Computed values

amorphous Ga-Zn oxide (Ga:Zn = 2:1), O atom (of a hydroxyl; neighbours Ga at 1.84 Å (which has 4 O), Ga at 1.93 Å (5 O); H at 1.008 Å; 1.01 Å from the defect) at interstitial H (charge +1; as a hydroxyl; nearest metals Ga at 2.3 Å, Ga at 2.5 Å, Ga at 2.5 Å, Ga at 2.7 Å and Zn at 2.8 Å), 1 eV broadening, energy scale calibrated to ZnO's measured peak | LAK with a full core hole on r²SCAN geometries (remark: not checked against measurements; a learned potential made the glass; includes a lasting rearrangement of the glass) | σ_peak (O K-edge absorption, 1st of 2 peaks) 0.81 Mb | O K-edge XANES peak height (absolute cross section, 2nd of 2 peaks) 1.27 Mb
clean c-TaN(100) with a distorted structure, N atom (bonded to C and N, and to Ta of the surface) of intact adsorbed benzotriazole, areal coverage of 0.65 per square nanometer | r²SCAN+rVV10 (remark: the thin slab distorts; the surface is metastable, as it has a lower form) | length of the N–C bond 1.37 Å | N–N bond length 1.44 Å | interatomic distance of the N-Ta bond (adsorbate to substrate) 2.18 Å | height z (z = 0 at the top heavy atom of the adsorbate-free surface) 1.4 Å
β-Ga2O3 [C2/m], Sr on Ga's site, on the Ga site with 6 O neighbours at a mean 2.00 Å, net spin 2 μB at charge +1 and 1 μB at charge 0, in a metastable form at charge 0 | r2SCAN (remark: the same atoms are lower as another defect; one charge would lose its carrier to a band; this method missed its lab check) | (+1/0) defect level above the top of the valence band -0.01 eV | (+1/0) defect level below the bottom of the conduction band 3.03 eV
amorphous mixed oxide of indium, gallium and zinc in the atomic proportions 1:4:1, O atom (bonded to 3 Ga; 2.97 Å from the defect) at interstitial H (charge +1; as a hydroxyl; nearest metals Zn at 2.4 Å, Ga at 2.6 Å, In at 2.7 Å, Ga at 2.9 Å and Ga at 3.3 Å) | HSE06 on r²SCAN geometries (remark: such values missed their lab check; a learned potential made the glass) | ¹⁷O quadrupole coupling constant (C_Q) 5.45 MHz